Computed values

Within r2SCAN+rVV10, a Re-for-Ga substitution in TlSe-type In$_{0.5}$Ga$_{0.5}$Te (site fraction 1/8) is found to have a substitution energy E$_{sub}$ of 3.71 eV.

A Ru-for-Si substitution in orthorhombic SiSe$_{2}$ (Ibam) (site fraction 1/12) was studied in r2SCAN meta-GGA (remark: doubtful: it includes the strain energy of another functional's geometry), where its substitution energy E$_{sub}$ equals 2.18 eV.

Within MACE-MPA-0 (machine-learned potential), a P-for-N substitution (site 4 of 4) in ZrTi$_{2}$N$_{3}$ (P$\bar{3}$m1) (site fraction 1/24) is found to have a substitution energy E$_{sub}$ of 2.78 eV.

An Ir-for-Ta substitution in LaTaO$_{4}$ (Cmc2$_{1}$) (site fraction 1/4) was studied in MACE-MPA-0 (machine-learned potential), where its substitution energy E$_{sub}$ equals 8.47 eV.